Simulation summary

- intermetallic La₆IrCoPt₂ in R3, #146: DFT (r2SCAN) density of states within about 0.4 eV of the Fermi energy 0.765 states/eV per atom
- V in Im-3m: rVV10 density of states within about 0.4 eV of the Fermi energy 1.653 states/eV per atom
- α-ditantalum carbide in P3̄m1, #164, iridium substituting for tantalum, 8.33% Ir: hybrid DFT (HSE06) density of states within about 0.4 eV of the Fermi energy 0.258 states/eV per atom
- V5W4 in P-3m1, Nb substituting for W (next to 8 V), 1 in 16: r2SCAN+SOC density of states within about 0.4 eV of the Fermi energy 1.007 states/eV per atom
- intermetallic SrZrPd₂ in P4/mmm, #123: DFT (PBEsol) density of states within about 0.4 eV of the Fermi energy 0.607 states/eV per atom
- intermetallic TiTaIr₂ in P4/mmm, #123: rMS-RPBEl density of states within about 0.4 eV of the Fermi energy 0.526 states/eV per atom
- D022 tantalum trialuminide, ruthenium substituting for aluminum (site 1 of 2), 1 in 27: DFT-LDA density of states within about 0.4 eV of the Fermi energy 0.334 states/eV per atom
- vanadium trifluoride in Pm3̄m, #221, neutral fluorine self-interstitial, 32-atom cell: r2SCAN+rVV10 (remark: doubtful: the cell isn't fully relaxed) density of states within about 0.4 eV of the Fermi energy 0.703 states/eV per atom, DOS spin polarization near E_F 95.98 %, total magnetic moment per cell 15 μB, maximum site-projected spin moment 1.586 μB
- cobalt iridium fluoride (CoIrF₆) in R3̄, #148, antimony substituting for cobalt, 1 in 4: hybrid DFT (HSE06) density of states within about 0.4 eV of the Fermi energy 0.147 states/eV per atom, DOS spin polarization near E_F -100 %, total magnetic moment per cell 12 μB, maximum site-projected spin moment 2.740 μB
- intermetallic V₅Ga₃ in I4̄m2, #119: DFT (PBEsol) density of states within about 0.4 eV of the Fermi energy 0.763 states/eV per atom
- iridium nickel germanide (IrNi₂Ge) in P4/mmm, #123, copper substituting for iridium, 1 in 8: MS0 density of states within about 0.4 eV of the Fermi energy 0.642 states/eV per atom
- intermetallic ZrPtCuAl in F4̄3m, #216: DFT (r2SCAN) density of states within about 0.4 eV of the Fermi energy 0.362 states/eV per atom
- intermetallic Nb₇Mo₅ in Cmmm, #65, vanadium substituting for molybdenum (next to 4 Mo and 4 Nb), 1 in 10: hybrid DFT (HSE06) density of states within about 0.4 eV of the Fermi energy 0.754 states/eV per atom
- ordered RhNiAs₀.₅P₀.₅ in P4mm, #99, platinum substituting for rhodium (next to 1 P), 1 in 8: DFT (PBEsol) density of states within about 0.4 eV of the Fermi energy 0.287 states/eV per atom
- SbTe₅ in P2/m, #10: DFT (r2SCAN) density of states within about 0.4 eV of the Fermi energy 0.415 states/eV per atom
- cubic perovskite strontium ferrate(IV) in Pm3̄m, #221, aluminum substituting for iron, 1 in 8: hybrid DFT (HSE06) density of states within about 0.4 eV of the Fermi energy 0.059 states/eV per atom, total magnetic moment per cell 27 μB, maximum site-projected spin moment 3.770 μB
- tantalum tungsten nitride (Ta₂WN₃) in P3, #143: DFT (r2SCAN) density of states within about 0.4 eV of the Fermi energy 0.365 states/eV per atom
- intermetallic Ca₂Ag₃Ga₄Al in P4̄m2, #115, neutral oxygen at an interstitial site, 30-atom cell: r2SCAN+rVV10 density of states within about 0.4 eV of the Fermi energy 0.392 states/eV per atom
- CaFeIrP2 in I-4m2, neutral Ir vacancy, 25-atom cell: DFT (r2SCAN) density of states within about 0.4 eV of the Fermi energy 0.431 states/eV per atom
- sodium cadmium oxide (NaCd₇O₈) in P4/mmm, #123, far pair: HISS density of states within about 0.4 eV of the Fermi energy 0.395 states/eV per atom
- intermetallic Li₃CeBi₂ in C2/m, #12: DFT (r2SCAN) density of states within about 0.4 eV of the Fermi energy 1.157 states/eV per atom, DOS spin polarization near E_F 92.68 %, maximum site-projected spin moment 0.902 μB
- intermetallic Ca₂Mg₃Ir in P6₃/mmc, #194: DFT (r2SCAN) density of states within about 0.4 eV of the Fermi energy 0.555 states/eV per atom
- intermetallic CaLa₂Zn in Immm, #71, neutral calcium-on-lanthanum antisite defect, 36-atom cell: DFT (PBEsol) density of states within about 0.4 eV of the Fermi energy 1.069 states/eV per atom
- lanthanum palladium ruthenium germanide (La₂Pd₃RuGe₄) in P4̄m2, #115, neutral missing germanium atom (site 1 of 3), 30-atom cell: r2SCAN+SOC density of states within about 0.4 eV of the Fermi energy 0.501 states/eV per atom
- V2MoFe in P4/mmm, neutral C interstitial, 32-atom cell: HSE12 (remark: doubtful: the average over energy may be far from the value at the Fermi level itself, and can even change the other way) density of states within about 0.4 eV of the Fermi energy 0.272 states/eV per atom
- As₃Nb₄P₃Ta₂ in Imm2, #44, neutral missing arsenic atom (site 1 of 3), 48-atom cell: mBEEF density of states within about 0.4 eV of the Fermi energy 0.300 states/eV per atom
- titanium tantalum vanadium carbide (Ti₄TaV₃C₄) in R3m, #160: AM05 density of states within about 0.4 eV of the Fermi energy 0.836 states/eV per atom
- C₅SiTa₅Ti in Cm, #8, neutral hydrogen at an interstitial site, 36-atom cell: BLYP density of states within about 0.4 eV of the Fermi energy 0.333 states/eV per atom
- TiCu3Al2 in P63/mmc: hybrid DFT (HSE06) density of states within about 0.4 eV of the Fermi energy 0.368 states/eV per atom
- strontium bismuth arsenide (SrBiAs) in C2/c, #15, barium substituting for strontium, 1 in 10: DFT (PBEsol) (remark: doubtful) density of states within about 0.4 eV of the Fermi energy 0.343 states/eV per atom
- LaAu10Ag2 in P-1, Li substituting for Ag, 1 in 4: SOGGA density of states within about 0.4 eV of the Fermi energy 0.302 states/eV per atom
- intermetallic LaY₂Ga₆ in P3̄1m, #162, neutral missing gallium atom, 27-atom cell: DFT (r2SCAN) density of states within about 0.4 eV of the Fermi energy 0.489 states/eV per atom